{"formula": "clean TiN(100) surface", "case": "surface Ti atom (bonded to 5 N, and to N of the adsorbate; 0.1 Å below the adsorbate-free surface's top heavy atom) beside intact adsorbed trimethyl(pyrrolidino)silane, surface coverage 0.86 nm⁻²", "xc": "r2SCAN+rVV10", "smallest bonded Ti–N distance [Å]": 2.07, "length of the longest titanium–nitrogen bond [Å]": 2.13, "Ti–N bond length to the adsorbate [Å]": 2.62}